Cu1 Mg1 (space group Pm-3m) (+2.25% shear strain between [001] and [110]) was studied in PBEsol (remark: without LO-TO splitting), where its highest optical phonon frequency at Γ equals 255 cm^-1. L12 zirconium trialuminide (space group Pm-3m) was studied in PBE, where its lowest optical phonon frequency at Γ (imaginary shown as negative) equals 206.0 cm^-1. Within optB88-vdW, S1 Te1 W1 (space group P-3m1) (P-3m1 order with 15% unlike pairs) (remark: doubtful: it includes the strain energy of another functional's geometry) is found to have a formation energy of -0.36 eV/atom. A two-dimensional (2D) nanosheet of Ga2 Se2 Te1 was studied in LDA, where its mean nearest-neighbour (NN) spacing equals 2.563 angstrom, its height difference Δz between the highest and lowest atoms equals 6.443 angstrom, its lattice constant a equals 3.719 angstrom and its mean bond length between the Ga site and its 6 nearest neighbours equals 2.702 angstrom. Ba2ZrTiO6 (space group P4/mmm) (-1.5% biaxial strain in the (110) plane, other dimensions held) was studied in PBE (remark: doubtful), where its orientationally averaged effective hole mass (harmonic average) equals 1.333 mₑ. Within PBE, cubic perovskite PbSnO3 (space group Pm-3m) is found to have a K0 of 148 GPa. Within PBEsol, Au1 Cu4 Pd3 (space group Pmm2) (-1% uniaxial strain along [001]) (remark: doubtful) is found to have a mean strain normal to the load axis of 0.357 %. Within PBE, Fe3CoB4 (space group Pm) (+3% uniaxial strain along [010]) is found to have a lattice constant a of 3.943 angstrom, a unit cell dimension b of 3.059 angstrom, a c lattice constant of 5.285 angstrom, a density of 7.025 g cm⁻³, a mean nearest-neighbour (NN) spacing of 1.968 angstrom and a shortest Co–X distance (X in the first shell) of 2.085 angstrom. Within PET-OMAD-S (machine-learned potential), In4PAsSb2 (space group Cm) is found to have an elastic-constant Debye temperature TD of 211.5 K. B2 In2 N3 P1 (space group P3m1) was studied in rVV10, where its computed bandgap energy equals 0.00 eV. ordered KCl₀.₈I₀.₂ (space group R-3m) (at 4 GPa) was studied in PBEsol, where its lowest optical phonon frequency at Γ (imaginary shown as negative) equals 52.89 cm^-1, its direction-averaged optical dielectric constant equals 2.751, its mean long-wavelength refractive index equals 1.659 and its optical birefringence (extraordinary minus ordinary) equals -0.019. GeSb2Se4 (space group R3m) was studied in rVV10, where its energy relative to the I-4m2 phase equals -93.40 meV/atom.